Simulation summary

Compound	Symmetry	Case	Functional	Remark	Result
ordered Ba₀.₅Sr₁.₅Si	Pmc2₁, No. 26	-	r2SCAN+SOC	The undoped crystal's own electrons and holes change the coefficient by 10 μV/K or more up to 10¹⁹ per cm³ at 600 K and up to 10²⁰ at 900 K, and the second set's often at heavier doping and lower temperature too. Those values, of which some even have their sign reversed, hang on the gap, and on giving electrons and holes the same relaxation time. r2SCAN usually makes a gap too narrow. HSE06 gives these bands a gap of 0.56 eV	Seebeck coefficient at zero doping and T = 300 K -93 uV/K; Seebeck coefficient at zero doping and T = 600 K -101 uV/K; Seebeck coefficient at zero doping and T = 900 K -134 uV/K
Mg₂InPN₄	Pmn2₁, No. 31	at a temperature of 300 K	r2SCAN meta-GGA	-	κ_L,a 33 W m-1 K-1; b-axis lattice thermal conductivity 25 W m-1 K-1; κ_lat (c axis) 34 W m-1 K-1
Cu₂ZnSiSeS₃	Cm, No. 8	-	r2SCAN meta-GGA	-	dE_g/dT due to thermal expansion at room temperature -0.12 meV/K; band gap shift due to zero-point lattice expansion -31 meV; thermal expansion contribution to the band gap renormalization at room temperature (including zero-point expansion) -51 meV
TlBiS₂ (thallium bismuth disulfide)	R3̄m, No. 166	free carriers (electrons)	HSE06+SOC	-	thermoelectric power at 900 K and a carrier density of 1e+18 cm⁻³ -112 uV/K; thermoelectric power at 900 K and a carrier density of 1e+19 cm⁻³ -263 uV/K; thermoelectric power at 900 K and a carrier density of 1e+20 cm⁻³ -163 uV/K
MgHgCd₂Se₄	I4̄2m, No. 121	mobile holes (h⁺)	r2SCAN+SOC	The undoped crystal's own electrons and holes change the coefficient by 10 μV/K or more up to 10¹⁸ per cm³ at 900 K, and the second set's often at heavier doping and lower temperature too. Those values hang on the gap, and on giving electrons and holes the same relaxation time. r2SCAN usually makes a gap too narrow. HSE06 gives these bands a gap of 1.50 eV	thermoelectric power at 900 K and a carrier density of 1e+18 cm⁻³ 681 uV/K; thermoelectric power at 900 K and a carrier density of 1e+19 cm⁻³ 503 uV/K; thermoelectric power at 900 K and a carrier density of 1e+20 cm⁻³ 310 uV/K; thermoelectric power at 900 K and a carrier density of 1e+21 cm⁻³ 145 uV/K
Cs2Zn3S4	Ibam	-	r2SCAN+rVV10	-	rms displacement of Cs along the a axis at 298 K 0.134 Å; root mean square displacement (RMSD) of Cs along the crystallographic b axis at 298 K 0.126 Å; Cs c-axis RMS displacement at 298 K 0.138 Å; rms displacement of Zn along the a axis at 298 K 0.106 Å; root mean square displacement (RMSD) of Zn along the crystallographic b axis at 298 K 0.111 Å; Zn c-axis RMS displacement at 298 K 0.118 Å
CrSnO₂	P6₃/mmc, No. 194	at a temperature of 300 K	r2SCAN+U	-	phonon frequency below which 50% of the heat is carried 117 cm^-1; phonon frequency below which 90% of the heat is carried 289 cm^-1
Ga₂Te₃ (gallium sesquitelluride)	I4₁md, No. 109	-	r2SCAN+rVV10 and r2SCAN	-	second-order elastic constant C11 56.1 GPa; second-order elastic constant C12 12.3 GPa; second-order elastic constant C13 7.9 GPa; second-order elastic constant C33 33.6 GPa; second-order elastic constant C44 16.0 GPa; second-order elastic constant C66 4.6 GPa
ordered Mg₀.₇₅Zn₀.₂₅O	Cmmm, No. 65	-	r2SCAN meta-GGA	-	ω_LO,max 686 cm^-1
double perovskite Ba₂ScSbO₆	-	mobile holes (h⁺)	HSE06+SOC	-	peak thermoelectric power factor per relaxation time at room temperature 34 ×10¹⁰ W/(m K² s); peak thermoelectric power factor per relaxation time at 600 K 60 ×10¹⁰ W/(m K² s); peak thermoelectric power factor per relaxation time at 900 K 73 ×10¹⁰ W/(m K² s)
SrO (strontium monoxide)	Pm3̄m, No. 221	mobile holes (h⁺)	HSE06+SOC	-	thermoelectric power at 600 K and a carrier density of 1e+18 cm⁻³ 768 uV/K; thermoelectric power at 600 K and a carrier density of 1e+19 cm⁻³ 570 uV/K; thermoelectric power at 600 K and a carrier density of 1e+20 cm⁻³ 374 uV/K; thermoelectric power at 600 K and a carrier density of 1e+21 cm⁻³ 197 uV/K
Ag₂ZnSiTe₄	I4̄, No. 82	at a temperature of 300 K	r2SCAN+rVV10	-	κ_ph 1.1 W m-1 K-1; lattice contribution to thermal conductivity in the isotopically pure limit 1.1 W m-1 K-1; lattice thermal conductivity at a crystallite size of 100 nm 0.74 W m-1 K-1; lattice thermal diffusivity 0.79 mm²/s; volumetric specific heat at constant volume 1.35 MJ/(m³ K); mode-heat-capacity-weighted average anharmonic linewidth as a percentage of frequency 3.8
LiC₅H₃O₂N₄·2H₂O	P1, No. 1	-	r2SCAN and r2SCAN+rVV10	-	static relative permittivity 4
Y₃ReO₇	C222₁, No. 20	-	r2SCAN and HSE06	-	highest longitudinal piezoelectric constant e 0.03 C/m²; maximum longitudinal piezoelectric coefficient d_33* 0.2 pC/N; maximum shear piezoelectric charge constant 0.9 pC/N; magnitude of the piezoelectric charge constant under hydrostatic pressure 0.0 pC/N; largest longitudinal open-circuit electric field per unit uniaxial stress 1.2 mV m/N; max. thickness-mode k² 0.0 %
CuMgRhF₆	P4₂nm, No. 102	-	HSE06 hybrid DFT	-	high-frequency dielectric constant 4.47; refractive index n 2.11; optical birefringence 0.297; R (below E_g) 0.128; electronic part of the polarisability (α_el) 13.6 Å³ per formula unit
ordered Ga₀.₅Al₀.₅Sb	R3m, No. 160	-	r2SCAN+rVV10	-	Ga c-axis RMS displacement at 298 K 0.107 Å; rms vibrational amplitude of gallium in a direction perpendicular to c at 298 K 0.107 Å; Al c-axis RMS displacement at 298 K 0.104 Å; rms vibrational amplitude of aluminum in a direction perpendicular to c at 298 K 0.106 Å; Sb c-axis RMS displacement at 298 K 0.098 Å; rms vibrational amplitude of antimony in a direction perpendicular to c at 298 K 0.099 Å